Simulation summary

r²SCAN+rVV10 run on δ-ZnCl2(100), top Zn atom (originally bonded to 4 Cl) carrying 1 CH3 (the surface has 1 Cl fewer), 1.82 nm² cell (remark: a state may be metastable) finished: Bader charge of the Zn atom = 1.11 e, total Bader charge of the ligands = -0.36 e, outward displacement of the Zn atom = 0.16 Å, length of the Zn atom's shortest bond to the surface = 2.31 Å, number of the Zn atom's remaining bonds to the surface = 3
r²SCAN+rVV10 run on clean w-ZnO(10-10), top Zn atom (originally bonded to 3 O) carrying 2 Cl and 1 N2H4 (the surface has 2 H on its O atoms), in-plane supercell area: 1.34 nm2 (remark: a state may be metastable) finished: Bader charge of the Zn atom = 1.30 e, total Bader charge of the ligands = -1.15 e, outward displacement of the Zn atom = 0.50 Å, length of the Zn atom's shortest bond to the surface = 1.94 Å, number of the Zn atom's remaining bonds to the surface = 2